Calculated properties

We ran r2SCAN on the Nb15Al3Sn2 (10-11) surface (space group R-3, #148) and found that its surface energy is 2.00 J/m2.

We ran r2SCAN on the MnRu3 (1 1 0) surface (space group Pm-3m, #221) and found that its surface energy is 2.60 J/m2.

We ran r2SCAN on the (001) surface of LiScCo2Pd2Sn2 (space group P4mm) and found that its surface energy is 1.27 J/m2.

We ran r2SCAN on the SmMo2Fe10 (0 1 1) surface (space group Immm, #71) and found that its surface energy is 2.10 J/m2.

We ran r2SCAN on the Ba3Sc4O9 (10-12) surface (space group P-31c, #163) (another termination) and found that its surface energy is 1.24 J/m2.

When the Mg4V7Tc5O24 (10-11) surface (space group R3, #146) is calculated with r2SCAN, the surface energy is 1.31 J/m2.

When the GaTcO4 (1 0 0) surface (space group I4_1md, #109) is calculated with r2SCAN, the surface energy is 0.88 J/m2.

When the MnScTiS4 (0 1 1) surface (space group Imma, #74) is calculated with r2SCAN, the surface energy is 0.74 J/m2.

When the Sc2Fe3Si (0001) surface (space group P6_3/mmc, #194) is calculated with PBEsol, the surface energy is 2.29 J/m2.

We ran r2SCAN+rVV10 on the Tl2Re3Cl18 (1 0 -1) surface (space group P1, #1) (remark: may be polar) and found that its surface energy is 0.16 J/m2.

When the SnGe7P16 (1 0 0) surface (space group Pm, #6) (another termination) is calculated with r2SCAN, the surface energy is 0.05 J/m2.

When the (100) surface of ScTiCo6 (space group Fm-3m) is calculated with r2SCAN (remark: perhaps lowered by a distortion), the surface energy is 1.99 J/m2.